First-principles data

Calculations on a (0001) slab of Ge$_3$N$_4$ (trigermanium tetranitride) (t ≈ 8 Å, outermost N atoms replaced with Sb) with DFT-PBE yield an electron affinity (EA) of 4.40 eV.

With DFT-PBEsol, we obtain for an Al$_3$P$_2$As(100) slab [Imm2, No. 44] (3.9 Å thick) a valence band maximum below the vacuum level of 5.91 eV.

Calculations on In$_3$PSb$_2$ [Pmm2, No. 25] with DFT-PBEsol yield an E$_{form}$ of -0.08 eV atom⁻¹.

Calculations on an AgYCs$_2$F$_6$(110) slab [Fm$\bar{3}$m, No. 225] (10.0 Å thick) with DFT (r2SCAN) yield a computed direct band gap of 3.105 eV.

Calculations on a neutral H interstitial in hcp Ru [P63/mmc] (36-atom cell) with DFT (r2SCAN) yield a DOS within ~0.4 eV of E$_F$ of 0.741 states/eV per atom.

Calculations on a NbTi$_2$N$_3$(10$\bar{1}$0) slab [P$\bar{3}$m1, No. 164] (7.8 Å thick) with DFT-PBEsol yield a surface energy per unit area of 2.85 J m⁻².

Calculations on a TiCr$_2$S$_4$(001) slab [C2/m, No. 12] (10.6 Å thick) with r2SCAN+rVV10 yield a total magnetic moment per atom of 0.85 μB per atom.

With DFT (r2SCAN), we obtain for a neutral Li interstitial in 2H-tungsten(IV) telluride (24 atoms per supercell, pure elements as reference) (remark: doubtful: it includes the strain energy of another functional's geometry) an E$_f$ of 0.17 eV.

With MACE-MPA-0+D3(BJ) (machine-learned potential), we obtain for HfTiO$_4$ (hafnium titanate) [C2, No. 5] a volume of 12.9 Å³/atom.

Calculations on a neutral Sc vacancy defect in GaScIn$_2$O$_6$ [R3, No. 146] (40 atoms per supercell, pure elements as reference) with MACE-MPA-0 (machine-learned potential) yield an E$_f$ of 11.78 eV.

Calculations on Ta on the Nb site in NbWS$_3$Te [P3m1, No. 156] (1/4 substitution) with DFT (LDA) (remark: doubtful) yield a DOS within ~0.4 eV of E$_F$ of 0.474 states/eV per atom.

Calculations on I on the Se site (site 3 of 4) in NbTa$_3$Se$_8$ [P$\bar{6}$m2, No. 187] (doped with 12.5% iodine) with PBE+D3(BJ) yield a DOS within ~0.4 eV of E$_F$ of 0.432 states/eV per atom.

Calculations on a neutral C vacancy defect (next to 4 Hf and 2 Ta) in TaHfC$_2$ [P4/mmm, No. 123] (32 atoms per supercell, pure elements as reference) with DFT-PBEsol yield an E$_f$ of 1.28 eV.

Calculations on an α-titanium(0001) slab (11.6 Å thick) with DFT (r2SCAN) yield a surface energy per unit area of 2.19 J m⁻². In the lab, Ti (P63/mmc) shows a mean surface energy of 1.7 J/m².

Calculations on Rh$_2$SrGe$_2$ [I4/mmm, No. 139] with DFT (r2SCAN) yield a computed band gap of 0.00 eV.

Calculations on Cd3HgSb4S8Cl4 [Pm] with PET-OMat-S+D3(BJ) (machine-learned potential) yield a Hill-averaged shear modulus G$_H$ of 11.04 GPa, an E$_{Hill}$ of 30.45 GPa, a frequency of the highest optical mode at Γ in the computed cell of 327.8 cm^-1, a formation energy referenced to the Pnma phases of CdSbS$_2$Cl and HgSbS$_2$Cl of 1.762 meV/atom, a ν$_H$ of 0.379 and a longitudinal acoustic velocity (polycrystalline average) of 3.333 km/s.

With DFT-PBEsol, we obtain for Mn on the W site (next to 8 W) in MoW$_4$ [C2/m, No. 12] (1/28 substitution) a ΔE$_{sub}$ of 0.63 eV.

Calculations on the (10$\bar{1}$0) facet of CsCaBr$_3$ (cesium calcium tribromide) [P6$_3$/mmc, No. 194] (20.0 Å thick) with DFT-PBEsol yield an electron affinity (EA) of 1.91 eV.

Calculations on a neutral As vacancy defect in CuAu-ordered AlInAs$_2$ (32-atom simulation cell) with DFT-PBE (remark: doubtful) yield a net spin magnetic moment per cell of 0.313 μB and a largest local magnetic moment (spin contribution) of 0.014 μB.

With PET-MAD-S 1.6+D3(BJ) (machine-learned potential), we obtain for the (10-10) surface of wurtzite AlP [P63mc] (10.0 Å film) a surface energy per unit area of 1.05 J m⁻².

Calculations on the (001) facet of MnTe$_2$ (manganese ditelluride) [Pa$\bar{3}$, No. 205] (12.6 Å thick) with PET-OMat-S (machine-learned potential) yield a surface energy per unit area of 0.51 J m⁻².

With DFT (r2SCAN), we obtain for a SnSSe(110) slab [I4$_1$md, No. 109] (5.3 Å thick) an electron affinity (EA) of 4.62 eV.

Calculations on GaAlIn₄Sb₆ [Pm, No. 6] with MACE-MPA-0 (machine-learned potential) yield a volume of 33.9 Å³/atom.

Calculations on a rock-salt silver monochloride(001) slab (14.0 Å thick) with DFT-PBE yield a surface energy per unit area of 0.12 J m⁻².